DFT results

Q: What does LC-ωPBE-D3(BJ)/SMD//B3LYP-D4 give for the aqueous cleavage of the Sn-O bond of Sn(OH)3-OZn(OH)(H2O)2 (a cluster model of an oxide of In, Ga, Zn or Sn, such as IGZO or ITO) by HF with H3O⁺ (3 further explicit waters, etchant at 1 mol/L, its parts already together, a path on which the metal first binds the new group) (remark: this method missed its lab check; includes the metal's uptake of water; the metal may hold too few waters; forms with a further bridge, which can be much lower, were left out)?
A: The product-complex free energy at 25 °C, referenced to the free reactants is -169.1 kJ/mol.

Task: estimate the ωB97M-V/C-PCM//B3LYP-D4 result for the aqueous SiH(SiH₃)(OH)-SiH₃ + H2O reaction assisted by NH₃ (Si–Si cleavage in a cluster model of silicon) (3 further explicit waters, etchant at 1 mol/L, associative path) (remark: this method missed its lab check).
Answer: product-complex free energy at 25 °C, referenced to the free reactants -66.1 kJ/mol

Task: estimate the r2SCAN-D4/SMD//B3LYP-D4 result for Si-N bond breaking in silicon nitride (modeled by the cluster Si(NHSiH₃)(NH₂)₂-NHSiH₃) by an aqueous F⁻/NH₄⁺ etchant (3 further explicit waters, etchant at 1 mol/L, its parts already together, associative path) (remark: this method missed its lab check).
Answer: product-complex free energy at 25 °C, referenced to the free reactants -45.2 kJ/mol

Q: What does ωB97M-V/C-PCM//B3LYP-D4 give for aqueous-phase rupture of the Ge–Si linkage in Ge(OH)₃-SiH₃, a cluster mimicking SiGe, by OH⁻ in the presence of N(CH₃)₄⁺ (3 further explicit waters, etchant at 1 mol/L, its parts already together, associative path) (remark: this method missed its lab check)?
A: The product-complex free energy at 25 °C, referenced to the free reactants is -39.5 kJ/mol.